Calculated properties

ScSeF (P63/mmc) / RPA@r²SCAN / formation energy per atom: -2.68 eV atom⁻¹
orthorhombic PbMg$_4$Se$_5$ (Imm2, orthorhombic) / PET-OMat-S+D3(BJ) (machine-learned potential) / formation energy per atom: -1.02 eV atom⁻¹
Li2GeF6 (P-31m) / r2SCAN / formation energy per atom: -2.95 eV atom⁻¹
triclinic Cd$_6$S$_2$Te$_3$Se (P1, triclinic) / r2SCAN / formation energy per atom: -0.67 eV atom⁻¹
orthorhombic Al$_2$PSbO$_8$ (Cmmm, orthorhombic) / RPA@r²SCAN / formation energy per atom: -2.44 eV atom⁻¹
orthorhombic ZnY$_3$N (Pmmm, orthorhombic) / LDA / formation energy per atom: -0.91 eV atom⁻¹
tetragonal Y$_2$PtN$_2$ (I4/mmm, tetragonal) / MACE-MPA-0 (machine-learned potential) / formation energy per atom: -1.39 eV atom⁻¹
tetragonal Li$_2$Na$_2$SeTe (P4mm, tetragonal) / LDA / formation energy per atom: -0.96 eV atom⁻¹